DFT results

Compound	Space group	System	Method	Remark	Result
α-cristobalite SiO$_{2}$(101) with a single-silanol density of 4.9 nm⁻²	-	reaction O-SiH2(NEt2)* + NH2 → O-SiH(NEt2)* + NH3 (hydrogen abstraction by a radical; following O-H* + SiH2(NEt2)2 → O-SiH2(NEt2)* + HNEt2; the grafted Si is bonded to one O of the surface), in-plane supercell area of 1.63 nm²	r2SCAN+rVV10	not checked against measurements; no other adsorption site was searched	binding energy of the reactant to the surface (negative if bound) -0.39 eV
CH$_{2}$NH$_{2}$(ads) → CH$_{2}$NH(ads) + H(ads) on Si-terminated CoSi$_{2}$(111)	-	-	r2SCAN+rVV10//rev-vdW-DF2	the same calculation in rev-vdW-DF2 missed its lab check	activation energy (E$_{a}$) relative to the adsorbed reactant state 1.11 eV
wz-ZnO	-	(0001) epitaxial film, biaxial strain of -3%, spatially uniform P reversal passing through hexagonal BN-like layers	r2SCAN meta-GGA	the same calculation in r2SCAN+rVV10 missed its lab check; real films switch at far lower fields	theoretical intrinsic coercivity from the steepest slope of the polarization-reversal path, forward 47.4 MV/cm; intrinsic E$_{c}$ from the steepest slope of the path (backward) 47.4 MV/cm
Si(100)-2×1 with the dangling bond of every dimer atom saturated by one Cl	-	etch step (*Si)2(*SiCl)Si• + CCl4(g) → (*Si)2(*SiCl)SiCl + CCl3(g) (the dangling bond taking Cl from CCl4), simulation cell of 1.18 nm²	r2SCAN+rVV10	-	Δμ per cell along the outward normal (final minus initial surface, any gaseous product removed) -0.04 e Å
neutral Ca atom interacting with a neutral Cs atom in vacuum	-	lowest-energy spin-unrestricted solution found	scalar-relativistic r2SCAN	-	net number of unpaired spins at a separation of 3.5 Å 1; net number of unpaired spins at a separation of 3.75 Å 1; net number of unpaired spins at a separation of 4 Å 1
beta-Si3N4	P63/m	interstitial N, charge +2, spin 1/2, about Cs symmetry, nucleus: N with 1 N at 1.17 Å and 2 Si at 1.94 Å, part of the defect, 1.17 Å from the atom with the most spin	HSE06 hybrid DFT	-	¹⁴N principal hyperfine coupling constant (smallest in magnitude) 12.4 MHz; principal component of A(¹⁴N) with the second-largest magnitude -14.1 MHz; ¹⁴N HFC tensor principal value of greatest magnitude -21.3 MHz; part of the ¹⁴N hyperfine constant a$_{iso}$ due to core-electron spin polarization -5.87 MHz
gaseous Rh(CO)2	-	name: dicarbonylrhodium	PBE0-D3(BJ)//ωB97X-D3(BJ)	not checked against measurements	vertical ionization potential 8.22 eV; vertical first electron affinity 1.36 eV; AEA 2.01 eV; anion vertical detachment energy 2.29 eV
Ru(dmpd)2/purge/H$_{2}$O/purge cycle for thermal ALD of Ru on Ru(0001)	-	doses: 10 Pa for 2 s then 100 Pa for 10 s, with 5 s purges, dmpd: 2,4-dimethylpentadienyl	a mean-field microkinetic model on optB88-vdW//rev-vdW-DF2 (worse than guessing on published processes)	this model missed its lab check; the model has no sink for the precursor's carbon, so any that stays limits growth; no sign that the precursor is stable	highest temperature of the ALD window, scanned from 50 to 400 °C 400 °C